Calculated properties

hydroxyl-covered anatase TiO$_{2}$(001) with a terminal OH density of 4.7 × 10¹⁴ cm⁻², Cl atom (bonded to Si; accepting an H bond from O) of intact adsorbed SiH2Cl2, surface concentration Γ = 0.78 nm⁻² | r2SCAN+rVV10 (remark: the real surface's full reconstruction is left out; partly dissociated, with a bond stretched by over 18%) | r(Cl-Si) 2.07 Å | H-bond distance as acceptor, measured to the H on the donor O 2.50 Å | height along the surface normal, measured from the adsorbate-free slab's topmost heavy atom 1.8 Å